{"formula": "Ga5Al3P4As4", "sg": "Cm, No. 8", "xc": "SevenNet-l3i5+D3(BJ) (machine-learned potential)", "remark": "without LO-TO splitting", "highest phonon wavenumber at q = 0 (without LO–TO splitting) [1/cm]": 427}
{"formula": "L12 NiPd3", "xc": "DFT-PBE", "remark": "without LO-TO splitting", "highest phonon wavenumber at q = 0 (without LO–TO splitting) [1/cm]": 222}
{"formula": "CrB", "sg": "Cmcm", "xc": "DFT-r2SCAN", "remark": "without LO-TO splitting", "highest phonon wavenumber at q = 0 (without LO–TO splitting) [1/cm]": 836}
{"formula": "In5BN6", "sg": "Cm, No. 8", "xc": "GFN1-xTB (tight binding)", "remark": "without LO-TO splitting", "highest phonon wavenumber at q = 0 (without LO–TO splitting) [1/cm]": 686}